Calculations on a neutral Co vacancy in TaMoRh3Co3 in P-6m2 (24-atom cell, from the pure elements) with r2SCAN+rVV10 yield a formation energy of 1.86 eV.